* C1 Ge9 (Imm2, no. 44), (100) face, 5.8 Å slab: HSE06 computed electronic band gap 0.00 eV
* CaYAgS3 (P21/m): HSE06 unit-cell parameter a 7.374 Å, unit-cell parameter b 3.940 Å, cell parameter along the c axis 9.551 Å, density 4.132 g cm⁻³, mean NN distance 2.647 Å, β (conventional cell) 105.3 degrees
* Ge1 Pd4 Se8 (I-4m2, no. 119), neutral Ge on the Se site (3-fold site), 26-atom supercell, elemental reference states: optB88-vdW (remark: doubtful: it includes the strain energy of another functional's geometry) formation energy 0.08 eV
* W (Pm-3n), Ca substituting for W (12-fold site), 1 in 32: HSE06 substitution energy 5.69 eV